formula  space group  lab value  method  remark  electron effective mass [m_e]
Zn4Se3SF4  P1  -  PBEsol  -  0.54
CdNaP  P63/mmc  -  PBEsol  doubtful: the gap is so narrow that the bands may be inverted  0.03
WMoSrBaO8  I-4m2  -  PBEsol  -  1.21
GaB3N4  P-43m  -  mBEEF  -  0.49
YGaN2  R3m  -  MS1  -  0.18
Li5PTe  P4/mmm  -  r²SCAN  -  0.41
MgSc2SeS2Te  P1  -  mBJ  -  1.66
CdB2PbO6  R-3  -  PBEsol  -  0.48
CrInCaF6  P312  -  PBEsol  -  2.07
AuAgBeGeS4  I-4  -  SG4  -  0.12
Rb5KSOTe  P4mm  -  r2SCAN+D3(BJ)-ATM  -  0.50
ZnSnS2  R3m  -  LDA (VWN)  -  0.45
Cd2GeO4  C2/m  Cd2GeO4 (amorphous): electron mass = 0.33 m_e  PBEsol  -  0.19
Pb2Ag2S3  C2/m  -  MGGAC  -  0.33
Ni2Ti2GeSi  R3m  -  r²SCAN  -  0.94
FrTl2NbSe2S2  Fmm2  -  PBEsol  -  0.55